## pristine Mo(110) compared to a-Ta2O5 with a surface OH density of 4.7 per nm², initial uptake of MoCl5 after the inhibitor ethanol (100 Pa; a layer with a one-molecule gap in each cell wherever it stays), precursor at 10 Pa
transition-state theory on r²SCAN+rVV10 (no better than guessing on published processes) results
remark: this method missed its lab check on sticking probabilities; first steps on ideal surfaces, not a film's selectivity; one patch of a glass that a learned potential made; the limits are for a further step that takes 1 s or no time; the slab has a lower form; this approach missed its lab check on selectivity; uptake on Mo(110) is rough; uptake on Ta2O5 is rough
lower bound on log10 of the ratio of uptake rates, Mo(110) to Ta2O5, at 250 °C: 2.2
lower bound on log10 of the ratio of uptake rates, Mo(110) to Ta2O5, at 400 °C: 2.7
upper limit of the log10 uptake-rate ratio Mo(110)/Ta2O5 at 250 °C: 4.2
upper limit of the log10 uptake-rate ratio Mo(110)/Ta2O5 at 400 °C: 4.1